First-principles data

We ran ωB97X-D3(BJ) on the protonolysis reaction Ta(CH3O)2I3(g) + CH3OH(g) → Ta(CH3O)3I2(g) + HI(g) and found that its Ta-O distance (new bond in the first product) is 1.86 Å, its Ta-O Mayer bond order (new bond in the first product) is 1.22, its Hirshfeld charge on the Ta in the first product is 0.66 e, its H-I distance (new bond in the second product) is 1.61 Å and its H-I Mayer bond order (new bond in the second product) is 0.99.